{"formula": "Cs3 F1 O4 Se1", "sg": "No. 215", "xc": "DFT-r2SCAN", "remark": "doubtful", "hole mass (harmonic mean over directions) [m_e]": 2.763}
{"formula": "NaLiZrSe3", "sg": "C2/m", "xc": "DFT-r2SCAN", "hole mass (harmonic mean over directions) [m_e]": 0.448, "highest zone-centre vibration of the computed cell [cm⁻¹]": 278.2, "energy of mixing from Na2ZrSe3 and Li2ZrSe3 in the C2/m structure [meV/atom]": 3.321}
{"formula": "Li1 O1 S1 Y1", "sg": "No. 129", "xc": "DFT-r2SCAN", "remark": "doubtful", "hole mass (harmonic mean over directions) [m_e]": 0.717}
{"formula": "Br1 Cs2 I1 Li2 O1", "sg": "No. 107", "xc": "DFT-PBEsol", "remark": "doubtful", "hole mass (harmonic mean over directions) [m_e]": 1.417}
{"formula": "As1 Ga1 Se1 Si1", "sg": "No. 156", "xc": "DFT (LDA)", "remark": "doubtful: the gap is so narrow that the bands may be inverted", "hole mass (harmonic mean over directions) [m_e]": 0.176}
{"formula": "cadmium mercury zinc selenide CdHgZnSe3", "sg": "No. 9", "xc": "TASK", "hole mass (harmonic mean over directions) [m_e]": 0.275}
{"formula": "Br2 K2 O1 Rb2", "sg": "No. 139", "xc": "BLYP+D3", "remark": "doubtful", "hole mass (harmonic mean over directions) [m_e]": 1.680}
{"formula": "zinc tantalum oxide ZnTa2O6", "sg": "No. 136", "xc": "TASK", "hole mass (harmonic mean over directions) [m_e]": 2.095}
{"formula": "CsRbKAt3", "sg": "C2/m", "xc": "DFT-PBEsol", "hole mass (harmonic mean over directions) [m_e]": 0.875, "shear modulus (Hill average) [GPa]": 4.53, "Young's modulus (Hill average) [GPa]": 11.80, "highest zone-centre vibration of the computed cell [cm⁻¹]": 104.5, "energy of mixing from CsK2At3 and CsRb2At3 in the P-3m1 structure [meV/atom]": 1.591, "Poisson's ratio (Hill average)": 0.301}
{"formula": "B2 C2 Mg1", "sg": "No. 140", "xc": "mTASK", "remark": "doubtful", "hole mass (harmonic mean over directions) [m_e]": 0.399}
{"formula": "As1 Br3 Cd1 Cl3 Rb1", "sg": "No. 1", "xc": "DFT-r2SCAN", "remark": "doubtful", "hole mass (harmonic mean over directions) [m_e]": 4.255}
{"formula": "ordered Mg0.75Hg0.25Se", "sg": "No. 215", "xc": "DFT-PBEsol", "hole mass (harmonic mean over directions) [m_e]": 0.351, "shear modulus (Hill average) [GPa]": 14.64, "Young's modulus (Hill average) [GPa]": 39.90, "elastic constant C11 [GPa]": 59.47, "elastic constant C12 [GPa]": 43.03}
{"formula": "RbNaCa2P2", "sg": "P4mm", "xc": "DFT-PBEsol", "hole mass (harmonic mean over directions) [m_e]": 0.709}
{"formula": "As2 O8 Sr1 Zr1", "sg": "No. 12", "xc": "DFT-PBEsol", "remark": "doubtful", "hole mass (harmonic mean over directions) [m_e]": 4.242}
{"formula": "intermetallic CsNaAuBi", "sg": "No. 40", "xc": "GAM", "remark": "doubtful: the gap is so narrow that the bands may be inverted", "hole mass (harmonic mean over directions) [m_e]": 0.588}
{"formula": "Ag1 Ca1 I1 Te1", "sg": "No. 166", "xc": "vdW-DF3-opt1", "hole mass (harmonic mean over directions) [m_e]": 0.495}